Ta₈Ru₃Zn [#123]
functional: optB86b-vdW
remark: doubtful: it includes the strain energy of another functional's geometry
formation energy: -0.2 eV per atom

Ti₂Au₂AlTl [#115]
functional: RPA@r2SCAN
formation energy: -0.2 eV per atom

titanium(II) selenide [#187]
functional: LDA
formation energy: -1.3 eV per atom
experiment: TiSe (phase not stated): formation enthalpy -1.15 eV/atom (298.15 K, provisional value, uncertainty 42 kJ/mol, phase homogeneity range uncertain, calorimetry)

TiPt2Ni [I4/mmm]
functional: BEEF-vdW
formation energy: -0.7 eV per atom

Au4CuSn4 [I-42m]
functional: MACE-MPA-0 (machine-learned potential)
formation energy: -0.1 eV per atom

CdGaSbTe [#160]
functional: PET-OMAD-S (machine-learned potential)
formation energy: -0.2 eV per atom

tetragonal dizinc titanate
functional: PBEsol
formation energy: -2.2 eV per atom
experiment: formation enthalpy -1649.8 kJ/mol (tetragonal, 298 K)

Pt3Pd2Cu [P-3m1]
functional: r2SCAN
formation energy: -0.1 eV per atom

ZrNbCu₂Sn₄ [#8]
functional: BEEF-vdW
remark: doubtful: it includes the strain energy of another functional's geometry
formation energy: -0.1 eV per atom

TaNbS5 [Pm]
functional: LAK
remark: doubtful: it includes the strain energy of another functional's geometry
formation energy: -0.8 eV per atom

ordered Mg₀.₅Zn₀.₅Ag [#123]
functional: r2SCAN
formation energy: -0.1 eV per atom

Pb₅Sn₂S₇ [#71]
functional: PET-MAD-S 1.6 (machine-learned potential)
formation energy: -0.6 eV per atom

ordered Bi₂Se₁.₅Te₁.₅ [#160]
functional: r2SCAN+D3(BJ)
formation energy: -0.4 eV per atom

TiWRu₃Al₃ [#25]
functional: vdW-DF2
remark: doubtful: it includes the strain energy of another functional's geometry
formation energy: -0.3 eV per atom

AgCu₈ [#12]
functional: r2SCAN
formation energy: 0.0 eV per atom

Ga₂Bi₂S₅ [#164]
functional: optB88-vdW
remark: doubtful: it includes the strain energy of another functional's geometry
formation energy: -0.5 eV per atom

SrPdCuGe2 [I-4m2]
functional: MACE-MPA-0 (machine-learned potential)
formation energy: -0.5 eV per atom

CsNa₂Au₃Sb₂ [#166]
functional: r2SCAN
formation energy: -0.5 eV per atom

rubidium hexafluoroscandate [#225]
functional: rSCAN
formation energy: -3.5 eV per atom

Sr₈Ir₄CoPd₃ [#160]
functional: PBEsol
formation energy: -0.2 eV per atom

gallium monoselenide [#194]
functional: r2SCAN-L
formation energy: -0.3 eV per atom
experiment: GaSe (phase not stated): formation enthalpy -161.2 kJ/mol

Ca₆IrO [#162]
functional: LDA
remark: doubtful: it includes the strain energy of another functional's geometry
formation energy: -0.8 eV per atom

YBiS [#129]
functional: r2SCAN
formation energy: -1.4 eV per atom

LaH3 [P63/mmc]
functional: RPA@r2SCAN
formation energy: -0.6 eV per atom